First-principles data

compound & space group & case & functional & remark & result & measured \\
\hline
LaSr₂SbO₆ & P2₁/c & (111)-oriented surface & DFT (r2SCAN) & - & γ_surf 1.0 J/m^2 & - \\
Nb₇PtLi₂₄O₃₂ & R3m & - & DFT (r2SCAN) & - & atomic volume 9 Å3/atom & - \\
YGeSi & Cmcm & (111) surface & DFT (r2SCAN) & - & work function 3.8 eV & - \\
Pd₅La₂Ge₂ & P4/mmm & (001)-oriented surface & DFT (r2SCAN) & - & γ_surf 1.2 J/m^2 & - \\
Hg3SeS2 & Cc & - & HSE06+D3 & - & net magnetic moment μ 0.0 μB per atom & - \\
VNi₂Te₃ & P6₃/mmc & - & r2SCAN, with faces that a learned potential relaxed and DFT didn't & - & 5 nm particle formation energy from slabs optimized with a machine learning potential rather than DFT -0.162 eV/atom & - \\
In₂Li₂SiS₆ & Cc & - & DFT (r2SCAN) & - & ion-clamped dielectric constant (r²SCAN) 4.79 & - \\
Cu₁₁Sb₃ & Amm2 & - & DFT (r2SCAN) & - & formation energy from the elements 0.1 eV/atom & - \\
Pr₂SeS₂ & P3̄m1 & - & r2SCAN+rVV10 & 4f moments left out & net magnetic moment μ 0.0 μB per atom & - \\
TiThGe₃ & P6₃/mmc & - & DFT (r2SCAN) & - & atomic volume 20 Å3/atom & - \\
Ta₂CuLiO₆ & R3 & (022̄1)-oriented surface & DFT (r2SCAN) & - & γ_surf 1.1 J/m^2 & - \\
Pd3P2S8 & P-3m1 & start: r²SCAN & GW (G₀W₀@r2SCAN) & - & calculated Eg 2.6 eV & optical gap = 2.2 eV (approximate value) \\